Crystal	System	Method	Remark	⁶⁷Zn quadrupolar coupling constant C_Q [MHz]
a-InGaZnO4 model prepared by cooling at 3 K/ps	Zn atom (bonded to 4 O; 2.98 Å from the defect) at an O vacancy holding two H (charge +2; as one H on metal and a hydroxyl; the missing O was bonded to 1 In, 1 Ga and 1 Zn; nearest metals In at 2.0 Å, Ga at 2.0 Å, Zn at 2.5 Å, Zn at 2.9 Å and Ga at 2.9 Å)	HSE06 on r2SCAN geometries	such values missed their lab check; a learned potential made the glass	30.3